{"compound": "perovskite SrTiO3 with 1 Si for Ti in 8 formula units", "system": "stress-free, space group R-3, pseudocubic axes a ≤ b ≤ c, single domain at 0 K and fixed strain", "method": "DFT-LDA", "remark": "the same calculation in r2SCAN+rVV10 missed its lab check; omits the quantum motion that keeps real SrTiO3 non-polar", "large-signal permittivity along c over ±1 MV/cm": 146, "field-induced polarization at 1 MV/cm along the c axis [μC/cm2]": 12.84, "energy-storage density W at E = 1 MV/cm (E ∥ c) [J/cm³]": 5.61}
{"compound": "hexagonal Ru", "space_group": "P63/mmc", "system": "diffusion of interstitial Cl, in the fastest direction, nearly isotropic", "method": "PBEsol + harmonic transition-state theory on rescaled r2SCAN geometries and vibrations", "remark": "not checked against measurements; the small cell strains the interstitial, raising its energy; the small cell strains the saddle, raising its energy; most of the impurity would be trapped at vacancies, so a measured diffusivity would be lower", "log10 of the diffusion coefficient in m²/s at 100 °C": -18.9, "log10 of the diffusion coefficient in m²/s at 400 °C": -13.3, "log10 of the diffusion coefficient in m²/s at 800 °C": -10.7, "diffusion activation energy Q (from the slope of the Arrhenius plot at 400 °C) [eV]": 0.93, "log₁₀[D₀/(m² s⁻¹)] at 400 °C": -6.3}
{"compound": "InGaZnO4 quenched into the amorphous state at 3 K ps⁻¹", "system": "Zn atom (neighbours O at 1.95, 1.99, 2.03 and 2.04 Å; nearest metal Zn at 2.95 Å; 2.43 Å from the defect) at interstitial H (charge +1; as a hydroxyl; nearest metals Ga at 2.3 Å, Zn at 2.4 Å, Zn at 2.5 Å, Ga at 2.6 Å and Zn at 3.2 Å)", "method": "r2SCAN ΔSCF", "remark": "not checked against measurements; a learned potential made the glass; without the cell's charged background, about 0.2 eV higher per unit of positive charge", "core-electron binding energy shift ΔCEBE of Zn 2p from the Zn mean in the defect-free film [eV]": 0.44}
{"compound": "C", "space_group": "Fd-3m", "system": "Hf on C's site, neutral, 1e20 defects/cm³", "method": "r2SCAN + T-matrix and Boltzmann transport", "remark": "this method missed its lab check", "mean rate of pure mass-difference scattering of phonons by defects at 4 THz [ns⁻¹]": 24, "mean rate of pure mass-difference scattering of phonons by defects at 6 THz [ns⁻¹]": 1300, "mean rate of pure mass-difference scattering of phonons by defects at 8 THz [ns⁻¹]": 260, "mean rate of pure mass-difference scattering of phonons by defects at 12 THz [ns⁻¹]": 76, "mean rate of pure mass-difference scattering of phonons by defects at 16 THz [ns⁻¹]": 54, "mean rate of pure mass-difference scattering of phonons by defects at 24 THz [ns⁻¹]": 76}
{"compound": "initially bare CoSi2(111), ending in a Si-Co-Si trilayer, after adsorbing 3.6 F per nm²", "system": "reaction 1/2 F2(g) → F(surface), 1.10 nm² cell", "method": "rev-vdW-DF2//r2SCAN+rVV10", "remark": "not checked against measurements", "mean ΔE_rxn from zero up to this coverage [eV]": -3.82, "coverage-averaged reaction energy, 0.9 nm⁻² → this coverage [eV]": -3.84}
{"compound": "monolayer MoS2 supported by a polar CuBiP2S6 monolayer", "system": "2×2 on 1×1 cells, the polar layer strained to fit, the polar layer's dipole towards MoS2, which lies on its side with the Cu", "method": "rev-vdW-DF2", "remark": "not checked against measurements", "energy of the highest MoS2 valence state with respect to the vacuum underneath the polar layer [eV]": -6.257, "CBM of MoS2 relative to the CBM of the polar layer [eV]": -0.266, "lowest conduction-band energy of MoS2 referred to the vacuum on the polar-layer side of the heterostructure [eV]": -4.595}
{"compound": "cubic Mo", "space_group": "Im-3m", "system": "under a constant hydrostatic pressure of 8 GPa, in tension along [100], other stresses relaxed, stress and strain counted from the hydrostatic state", "method": "DFT (PBEsol)", "true stress at 12.5% tensile strain [GPa]": 32.1, "true stress at 13.8% tensile strain [GPa]": 31.2, "true stress at 15% tensile strain [GPa]": 29.5}
{"compound": "gas-phase reaction TiCp2HCl → TiCp2 + HCl", "method": "PBE0-D3(BJ)", "remark": "not checked against measurements", "enthalpy change of the reaction at 298 K [kJ/mol]": 185.2, "molar reaction entropy Δ_rS_m at 298 K and 1 bar [J/(mol K)]": 166}
{"compound": "a-In–Ga–Zn–O with cation ratio In:Ga:Zn = 1:4:1", "system": "O atom (bonded to 1 In and 2 Ga at 1.87 to 2.15 Å), defect-free, quenched sample 2", "method": "r2SCAN with semicore states", "remark": "such values missed their lab check; a learned potential made the glass", "nuclear quadrupole coupling constant C_Q of ¹⁷O [MHz]": 5.52}
{"compound": "reaction of adsorbed H2 with adsorbed F to give adsorbed HF and adsorbed H on the (0001) surface of Ti5Si3 terminated by both Si and Ti", "method": "harmonic transition-state theory on optB88-vdW//rev-vdW-DF2", "remark": "the same calculation in rev-vdW-DF2 missed its lab check on barriers; the program warned about an electronic state; a much lower path may exist", "common logarithm of the rate constant of the forward reaction in s⁻¹ per site, at 200 °C and unit coverages": -17.2, "common logarithm of the rate constant of the forward reaction in s⁻¹ per site, at 300 °C and unit coverages": -12.1, "common logarithm of the rate constant of the forward reaction in s⁻¹ per site, at 400 °C and unit coverages": -8.4, "log10 of the site-normalized backward rate constant in s⁻¹ at unit coverages, 300 °C": -1.8}
{"compound": "zinc- and tungsten-codoped wurtzite AlN, with 12.5% and 4.17% of cation sites occupied, respectively", "system": "stress-free, one quasi-random Al40Zn6W2N48 cell", "method": "r2SCAN+rVV10", "mean Al charge state from Bader partitioning, positive for electron loss [e]": 2.50, "mean Zn charge state from Bader partitioning, positive for electron loss [e]": 1.10, "mean W charge state from Bader partitioning, positive for electron loss [e]": 2.50, "mean N charge state from Bader partitioning, positive for electron loss [e]": -2.32}
{"compound": "isolated slab with 8 metal-atom layers built from bulk ferroelectric Pca21 Hf0.5Zr0.5O2 in the (110) orientation", "system": "polar axis c, Hf and Zr in alternate planes, with 3 × (O added as a peroxide) on each face per 37 Å² cell", "method": "r2SCAN+rVV10", "remark": "not checked against measurements; rough", "triplet–singlet energy difference (positive when the singlet is lower) [eV]": 3.1}
{"compound": "isolated Mo adatom on one Zn layer pseudomorphic with Cu(111)", "method": "RPBE", "remark": "the same calculation in r2SCAN+rVV10 missed its lab check on metal adatoms; functionals disagree on its spin; the added element's arrangement is assumed", "E_ads (vs. isolated atom, negative = bound) [eV]": -2.299}
{"compound": "the gas-phase ion-pair formation e⁻ + BF3(NHMe2) → BF3⁻ + HNMe2⁺ + e⁻", "method": "CCSD(T)//ωB97X-D3(BJ)", "remark": "not checked against measurements", "thermodynamic energy threshold E_thr at 0 K [eV]": 10.16}
{"compound": "a-In–Ga–Zn–O with cation ratio In:Ga:Zn = 5:1:3", "system": "O atom (bonded to 2 In and 1 Zn; 3.10 Å from the defect) at interstitial H (charge -1; as H on metal; nearest metals In at 1.9 Å, In at 2.1 Å, Ga at 2.2 Å, Zn at 3.0 Å and Zn at 3.1 Å)", "method": "r2SCAN meta-GGA", "remark": "not checked against measurements; a learned potential made the glass; usually not the lowest form at this charge; without the cell's charged background, about 0.2 eV higher per unit of positive charge; with the core hole its sign may differ", "initial-state ΔBE(O 1s) vs. the O mean in the defect-free film [eV]": -0.58, "initial-state oxygen 1s core-electron binding energy minus that of the same atom without the defect [eV]": 0.02}
{"compound": "3-layer stack of WSi2N4 in AbBcBbA BcCaCcB AbBcBbA stacking", "system": "sites lettered from the bottom, anions in capitals", "method": "HSE06 on r2SCAN+rVV10 geometries", "remark": "not checked against measurements", "calculated electronic band gap [eV]": 2.58}
{"compound": "bare (110) face of RuAl", "system": "surface Ru atom (bonded to 6 Al and 4 Ru, and to Cl of the adsorbate; level with the adsorbate-free surface's top heavy atom) beside intact adsorbed WOCl4, coverage 1.00 per nm²", "method": "r2SCAN on r2SCAN+rVV10 geometries", "remark": "at best metastable, as a reacted form is lower", "Bader effective charge of ruthenium in the ground state [e]": -1.51, "Bader charge of Ru with the core hole (hole charge included) [e]": -1.39}
{"compound": "gas-phase reaction SiCl2(OH)2 → SiCl2(OH) + OH", "method": "a collision-limit estimate on CCSD(T)//PBE0-D3(BJ)", "remark": "not checked against measurements", "maximum possible log10 k∞ at 200 °C, k∞ in s⁻¹": -42.2, "maximum possible log10 k∞ at 300 °C, k∞ in s⁻¹": -31.5, "maximum possible log10 k∞ at 400 °C, k∞ in s⁻¹": -24.1}
{"compound": "reaction 3 MoO2Br2(g) + 10 SiCl4(g) + 20 H2(g) → Mo3Si(s) + 3 SiBr2(g) + 6 SiO(g) + 40 HCl(g)", "method": "ωB97M-V with measured sublimation enthalpies and rev-vdW-DF2's formation energy of the solid", "remark": "this method missed its lab check", "enthalpy change of the reaction at 298 K [eV]": 34.68}
{"compound": "the gas-phase dissociation SF5Br⁺ → SF4Br + F⁺", "method": "ωB97M-V//ωB97X-D3(BJ)", "remark": "not checked against measurements; a species has a lower, rearranged form", "energy change on dissociation at 0 K [eV]": 10.76}
{"compound": "α-cristobalite SiO2(101) with 4.9 F per nm²", "system": "O atom (bonded to O and Si of the surface) of adsorbed atomic O, coverage 0.61 per nm²", "method": "r2SCAN ΔSCF on r2SCAN+rVV10 geometries", "remark": "not checked against measurements; a bond of the surface opens", "O 1s CLS in the initial-state approximation, relative to O bonded to 2 H in an isolated H2O molecule [eV]": 3.07}
{"compound": "hydrogenated amorphous silicon carbonitride (SiCN:H) with 39% H (modelled as Si36N22C28H54)", "system": "reaction Si-CH3 + HF → Si-F + CH4 of one molecule with one Si-CH3 bond, at one 1.87 Å bond picked as typical, with the attacked Si bonded to 1 H and 3 C, and the leaving C to 3 H and 1 Si at angles of 105°, 113° and 114° to the bond", "method": "r2SCAN+rVV10", "remark": "the glass is a bond-switching model", "zero-point contribution to the precursor-state energy (referenced to the gas-phase molecule and pristine glass) [eV]": 0.07, "zero-point energy correction to the transition-state energy relative to the free gas and the empty glass [eV]": -0.02, "ZPVE correction to the reaction energy (free molecule and guest-free glass as reactants, by-product released to the gas phase) [eV]": 0.03}
{"compound": "reaction Co(tmeda)* → Co(CH3N(CH2)CH2CH2N(CH3)CH3)* + H* on Al/Co-terminated CoAl(110)", "system": "tmeda: tetramethylethylenediamine", "method": "RPBE//rev-vdW-DF2", "remark": "this method puts whole depositions too far uphill; may include the slab's own magnetism", "reaction energy for separately adsorbed reactants and products [eV]": 0.40}
{"compound": "one K atom on free-standing monolayer 1H-WS2 with O in place of one S of the upper face", "method": "RPBE on r2SCAN+rVV10 geometries", "remark": "not checked against measurements", "permeation barrier through the sheet from the upper side, relative to the adsorption site where the atom lands [eV]": 11.37, "permeation barrier through the sheet from the lower side, relative to the adsorption site where the atom lands [eV]": 11.00}
{"compound": "gas-phase dissociation IrMe(CO)2 → Ir(CO)2 + CH3", "method": "B2GP-PLYP-D3(BJ)//ωB97X-D3(BJ)", "remark": "not checked against measurements", "bond dissociation energy (BDE) at 0 K [eV]": 2.39}
{"compound": "zinc blende GaAs", "system": "Gd at the Ga position, neutral, 1e20 defects/cm³", "method": "PBEsol (partly with r2SCAN force constants) + T-matrix and Boltzmann transport", "remark": "the same calculation in r2SCAN missed its lab check; from a small supercell, whose images affect the defect strongly", "mean phonon-defect scattering rate τ⁻¹ at 0.5 THz from the force-constant perturbation V_K alone [ns⁻¹]": 0.30, "mean phonon-defect scattering rate τ⁻¹ at 1 THz from the force-constant perturbation V_K alone [ns⁻¹]": 13, "mean phonon-defect scattering rate τ⁻¹ at 1.5 THz from the force-constant perturbation V_K alone [ns⁻¹]": 110, "mean phonon-defect scattering rate τ⁻¹ at 2 THz from the force-constant perturbation V_K alone [ns⁻¹]": 90, "mean phonon-defect scattering rate τ⁻¹ at 3 THz from the force-constant perturbation V_K alone [ns⁻¹]": 48, "mean phonon-defect scattering rate τ⁻¹ at 4 THz from the force-constant perturbation V_K alone [ns⁻¹]": 5.4}
{"compound": "5-layer stack of BN in Ab Bc Ca Ab Bc stacking", "system": "sites lettered from the bottom, anions in capitals", "method": "DFT-LDA", "remark": "not checked against measurements", "ΔV (electrostatic potential averaged over atomic sites, layer 2 − layer 1, counted from the bottom) [mV]": 163.4, "ΔV (electrostatic potential averaged over atomic sites, layer 3 − layer 2, counted from the bottom) [mV]": 147.8, "ΔV (electrostatic potential averaged over atomic sites, layer 4 − layer 3, counted from the bottom) [mV]": 147.8, "ΔV (electrostatic potential averaged over atomic sites, layer 5 − layer 4, counted from the bottom) [mV]": 131.3}
{"compound": "anatase (TiO2)", "system": "As at the O position", "method": "r2SCAN meta-GGA", "shortest As–O bond length, q = +7 [Å]": 1.73, "off-center displacement of As (charge state +7) [Å]": 1.88, "shortest As–O bond length, q = +5 [Å]": 1.79, "off-center displacement of As (charge state +5) [Å]": 2.15, "shortest As–Ti bond length, q = -1 [Å]": 2.32, "off-center displacement of As (charge state -1) [Å]": 0.87}
{"compound": "β-Ga2O3", "space_group": "C2/m", "system": "Cr on Ga's site, charge +1, spin 1, on the Ga site with 6 O at a mean 2.00 Å, about Cs symmetry, nucleus: Cr with 6 O at 1.85 to 2.02 Å, part of the defect and with the most spin", "method": "PBEsol on HSE06 geometries", "remark": "transition-metal guests' couplings missed their lab check; the orbital term is left out, and may be large", "isotropic component of the chromium-53 hyperfine tensor [MHz]": 27.4, "⁵³Cr dipolar hyperfine coupling A_dip (A∥ = A_iso + 2A_dip) [MHz]": -8.84}
{"compound": "magnesium-doped ZrO2 in the polar Pca2_1 phase, Mg on 3.12% of cation sites with compensating V_O on 1.56% of O sites", "system": "(111) film at +1% biaxial strain, one quasi-random Zr31MgO63 cell, single domain, axis 1 the long one and 3 along the polarization as counted from fluorite", "method": "DFT (PBEsol)", "remark": "not checked against measurements", "elastic constant C11 [GPa]": 311, "elastic constant C22 [GPa]": 356, "elastic constant C33 [GPa]": 358, "elastic constant C23 [GPa]": 117, "elastic constant C13 [GPa]": 94, "elastic constant C12 [GPa]": 119}
{"compound": "wurtzite ZnO with Li on 4.17% of the cation sites and Al on 4.17% of the cation sites", "system": "stress-free, one quasi-random Zn44Li2Al2O48 cell", "method": "DFT (PBEsol)", "remark": "the same calculation in HSE06 missed its lab check", "calculated electronic band gap (counting any defect levels) [eV]": 0.81}
{"compound": "surface reaction AlHF2_ads → AlHF_ads + F_ads on single-crystal Ir(111)", "method": "rev-vdW-DF2", "remark": "this method missed its lab check; a bond is so stretched that an adsorbate may be little more than its pieces; the barrier may be too low, as DFT didn't follow the whole path; the barrier may be far too high, as the path may not begin at the reactant's lowest pose", "reaction barrier measured from the adsorbed reactant [eV]": 2.52}